InBP$_2$(11-20) slab [R3m], 5.4 Å film / PBEsol / mean distance to the nearest neighbour: 2.072 Å / distance between the film's outermost nuclei: 4.341 Å / shortest distance between two atoms: 1.903 Å
MgTa2O6 [Pmn21] / PBEsol / lattice constant a: 7.497 Å / lattice constant b: 5.491 Å / lattice constant c: 5.151 Å / density: 7.552 g/cm³ / mean distance to the nearest neighbour: 1.961 Å / shortest distance between two atoms: 1.933 Å
Ga$_4$TeSe$_3$ [P3m1] / PBE+D3(BJ) / lattice constant a: 3.859 Å / lattice constant c: 16.05 Å
Th4O4SeS3 [I4mm] / PBEsol / energy of formation: -3.08 eV/atom
Mn3Ir [P63/mmc] / PBE (remark: doubtful: it includes the strain energy of another functional's geometry) / energy of formation: -0.11 eV/atom
ZrMoS$_4$ [P-6m2], vanadium on the zirconium site, 1 in 4 / LDA (remark: doubtful: it includes the strain energy of another functional's geometry) / substitution energy: 1.12 eV
B3 aluminum antimonide(110) slab, 8.7 Å film / PBEsol / surface energy: 0.63 J/m2
MgCdGe2As4 [I-4] / r2SCAN / highest zone-centre vibration of the computed cell: 294.9 cm⁻¹ / energy of mixing from CdGeAs2 and MgGeAs2 in the I-42d structure: -1.135 meV/atom
HfSnO4 [Cmmm], (100) surface, 13.5 Å film / MS2 (remark: doubtful: it includes the strain energy of another functional's geometry) / surface energy: 1.11 J/m2
WNbS$_2$Se$_2$ [P3m1], bismuth on the niobium site (Bi$_{\mathrm{Nb}}$), 1 in 4 / PBE+D3(BJ) / lattice constant a: 3.342 Å / lattice constant c: 12.41 Å / mean distance from the doped site to its 6 nearest neighbours: 2.730 Å / change in volume per atom: 4.065 %
LaNbInC [P6$_3$mc] / r2SCAN / density of states within about 0.4 eV of the Fermi level: 0.579 states/eV per atom
MgBi, slab model of the (11-20) surface, about 9 Å thick / PBEsol / lattice constant a: 4.635 Å / lattice constant b: 6.316 Å / mean distance to the nearest neighbour: 3.004 Å / height between the outermost atoms: 6.780 Å
lead(II) selenide, slab model of the (001) surface, about 9 Å thick / WC / electron affinity: 3.75 eV
sodium tetrathiostannate(001) slab [P-42$_1$c], 13.9 Å film / HSE06@PBE / electron affinity: 3.55 eV
TiNiSi$_2$ [P4/mmm] / WC / density of states within about 0.4 eV of the Fermi level: 0.515 states/eV per atom
Co$_2$ZrSi$_2$(100) slab [I4/mmm], 3.7 Å film / PBEsol / mean distance to the nearest neighbour: 2.310 Å / distance between the film's outermost nuclei: 2.457 Å / shortest distance between two atoms: 2.213 Å
M-type lutetium tantalate(010) slab [C2/c], 10.9 Å film / PBE / surface energy: 1.32 J/m2
Se [P3121], Sb substituting for Se, 3.7% Sb / revPBE+D3 / calculated gap between filled and empty levels: 0.000 eV
ScInN$_2$ [R-3m] / PET-OMat-S (machine-learned potential) / elastic constant C44: 74.38 GPa
Sb$_4$SSe$_2$Te$_3$ [Cm], freestanding sheet, 3 layers / r²SCAN+D3(BJ) / calculated band gap: 0.36 eV
Ni$_2$Cu$_5$ [R-3m] / PET-OMat-S (machine-learned potential) / lowest optical phonon at the zone centre (negative if imaginary): 52.87 cm⁻¹
fcc copper(001) slab, 7.2 Å film / EAM (force field) / surface energy: 1.34 J/m2; vs observed: Cu (Fm-3m): mean surface energy = 1.65 J/m² (solid-vapor)
SnGeSb4Te8 [P2/m], sheet, 2 layers / rev-vdW-DF2 / calculated smallest direct gap: 0.403 eV
GdScSi$_2$ [Amm2] / PET-OMat-S (machine-learned potential) / energy of formation: -0.77 eV/atom